* monoclinic Rb2Cu2ThTe4 (C2/m): r²SCAN+rVV10 average Bader volume per Rb atom 29.2 Å3, average Bader volume per Cu atom 16.5 Å3, average Bader volume per Th atom 23.3 Å3, average Bader volume per Te atom 43.2 Å3
* tetragonal RhPt6Al (P4/mmm): r2SCAN meta-GGA (remark: metallic, and in good metals electrons carry most of the heat) B/G ratio 3.15, longitudinal elastic wave velocity (vl) 4.43 km s⁻¹, transverse speed of sound 2.09 km s⁻¹, Debye sound velocity vD 2.35 km s⁻¹, Debye temperature (ΘD) 285 K, minimum lattice thermal conductivity κ_min 0.79 W/(m·K)
* orthorhombic PbBi2Fe2TiO9 (Cmm2): r²SCAN+U absolute local spin moment on Fe including SOC 3.76 μ_B
* Sr2Zn6Si3 (P-62m): r2SCAN meta-GGA ε2^inter(0.5 eV) 10, ε2^inter(0.75 eV) 15, ε2^inter(1 eV) 20, ε2^inter(1.25 eV) 12, ε2^inter(1.5 eV) 13, ε2^inter(2 eV) 19
* Pd14AgZn (Amm2): r2SCAN meta-GGA palladium 4d density of states at the Fermi energy per eV per palladium atom 1.08, silver 4d density of states at the Fermi energy per eV per silver atom 0.092, zinc 3d density of states at the Fermi energy per eV per zinc atom 0.005
* triclinic SrBi6O4(PO4)4 (P-1): r2SCAN meta-GGA B/G ratio 1.72, longitudinal elastic wave velocity (vl) 4.15 km s⁻¹, transverse speed of sound 2.37 km s⁻¹, Debye sound velocity vD 2.64 km s⁻¹, Debye temperature (ΘD) 328 K, minimum lattice thermal conductivity κ_min 0.86 W/(m·K)
* Tl3At2Br (Immm): r²SCAN+rVV10 theoretical smallest direct band-gap energy Eg,dir 1.90 eV, theoretical band gap with SOC 1.35 eV, theoretical lowest direct energy gap with spin–orbit effects 1.35 eV
* orthorhombic Cs2CuCl3F (Immm): HSE06 hybrid DFT theoretical band gap 2.93 eV
* tetragonal MnPd2Ag (I4/mmm): r2SCAN meta-GGA 400–700 nm absorption cross section per volume of a sphere in water in the small-particle limit 13 μm²/μm³, 700–1350 nm absorption cross section per volume of a sphere in water in the small-particle limit 6.0 μm²/μm³
* tetragonal Nb2Ru5SnB2 (P4/mbm): r2SCAN meta-GGA DOS at the Fermi level 0.32 per eV per atom
* ScMg3Pt4 (Pmma): r2SCAN meta-GGA Sc 3d electron count per atom (filled states) 1.9, normalized first moment of the occupied Sc 3d projected density of states about EF -3.10 eV, Pt 5d electron count per atom (filled states) 9.3, normalized first moment of the occupied Pt 5d projected density of states about EF -3.43 eV
* Ca3P6O6N8 (P-3): r2SCAN meta-GGA Vzz at the P nucleus 4.55 ×10²¹ V/m², electric field gradient asymmetry η at the phosphorus nucleus 0.13, Vzz at the O nucleus 7.82 ×10²¹ V/m², electric field gradient asymmetry η at the oxygen nucleus 0.19, magnitude of the O quadrupole coupling constant 4.84 MHz, highest NQR transition frequency for O 1.44 MHz